Computed values

As3 Se2 (R-3m, no. 166) by HSE06 (remark: doubtful: it relaxed to a cell whose proportions differ from the given one's by over 8%) → lowest optical phonon frequency at Γ (imaginary shown as negative) 23.93 1/cm
Cu1 Nb1 O3 (C2/m, no. 12), under biaxial strain of +0.8% in the (001) plane by r2SCAN → E_strain 0.554 meV/atom, average in-plane stress (σ_xx + σ_yy)/2 (tensile > 0) 0.796 GPa
Hf1 Mo1 Se2 Te2 (P-6m2, no. 187) by rev-vdW-DF2 (remark: without LO-TO splitting) → ω_max(Γ) 308 1/cm
ZrSnPtS4Se2 (Cm) by LDA → directionally averaged hole effective mass (harmonic mean) 0.431 m0
GeSi3O8 (Cmmm) by HSE06 → calculated minimum direct band gap 6.130 eV
Al2 Ga1 N2 P1 (I-4m2, no. 119) by PBEsol → Debye temperature (elastic) 592.6 K
Ba3 P2 Sb2 Sr1 Zn2 (Pm, no. 6), using the Ba3SrZn2As2Sb2 cell parameters by HSE12s → calculated VBM–CBM gap 1.1 eV
Ca1 S4 Sb2 (R-3m, no. 166) by rev-vdW-DF2 → V/N 24 Å^3/atom